Calculated properties

* Ba(O2)3 (Pbca, #61): r2SCAN meta-GGA (remark: has imaginary modes) most negative phonon frequency -27 cm^-1
* Na(N2H4)2(BH4) (Cc): r2SCAN meta-GGA (remark: has imaginary modes) most negative phonon frequency -69 cm^-1, largest phonon frequency in the Brillouin zone 3502 cm^-1, frequency of the uppermost LO branch as q → 0 3502 cm^-1
* Pb3Zr2TiO9 (P3m1): r2SCAN meta-GGA (remark: has imaginary modes) most negative phonon frequency -36 cm^-1, largest phonon frequency in the Brillouin zone 803 cm^-1, frequency of the uppermost LO branch as q → 0 794 cm^-1
* V3S5 (P-1, #2): r2SCAN meta-GGA (remark: has imaginary modes) most negative phonon frequency -144 cm^-1, largest phonon frequency in the Brillouin zone 407 cm^-1
* GaMo4Te4Se4 (F-43m, #216): r2SCAN meta-GGA (remark: has imaginary modes) most negative phonon frequency -126 cm^-1
* Bi6VO12 (R-3, #148): r2SCAN meta-GGA (remark: has imaginary modes) most negative phonon frequency -155 cm^-1
* VO2(M2) (C2/m, #12): r2SCAN+U (remark: has imaginary modes) most negative phonon frequency -87 cm^-1, largest phonon frequency in the Brillouin zone 828 cm^-1
* Ba4Mg6F19 (I23): r2SCAN meta-GGA (remark: has imaginary modes) most negative phonon frequency -107 cm^-1
* BiMo2O7(O3) (P21/m, #11): r2SCAN+rVV10 (remark: has imaginary modes) most negative phonon frequency -46 cm^-1, largest phonon frequency in the Brillouin zone 1083 cm^-1
* Ba2HfO4 (Pbam, #55): r2SCAN meta-GGA (remark: has imaginary modes) most negative phonon frequency -32 cm^-1, largest phonon frequency in the Brillouin zone 625 cm^-1
* TaNb2O7F (Cmmm, #65): r2SCAN meta-GGA (remark: has imaginary modes) most negative phonon frequency -227 cm^-1, largest phonon frequency in the Brillouin zone 994 cm^-1, frequency of the uppermost LO branch as q → 0 958 cm^-1
* Na2BaMn(PO4)2 (P-3m1, #164): r2SCAN+U (remark: has imaginary modes) most negative phonon frequency -126 cm^-1, largest phonon frequency in the Brillouin zone 1148 cm^-1, frequency of the uppermost LO branch as q → 0 1142 cm^-1